chalcopyrite copper aluminium disulphide, temperature: 300, mass of: Cu, mass: 30.4; Boltzmann equation in r2SCAN, with Cu's mass set to 30.4; κl,avg (300 K, BTE, r2SCAN, mass of one element modified) 11.54 W/m-K; lattice thermal conductivity along the most conductive direction at room temperature (BTE, r2SCAN, atomic mass of one element changed) 11.89 W/m-K; r2SCAN BTE phonon thermal conductivity κph in the direction of poorest heat conduction at room temperature, with one element assigned a different mass 11.36 W/m-K; r2SCAN-BTE phonon thermal conductivity anisotropy factor (highest/lowest direction) at room temperature after changing the atomic mass of one element 1.05; direction-averaged κL at room temperature without isotope scattering (r2SCAN phonon BTE, modified atomic mass for one element) 11.57 W/m-K; average phonon linewidth-to-frequency ratio at room temperature from the r2SCAN Boltzmann transport equation with the mass of one element modified 1.95 %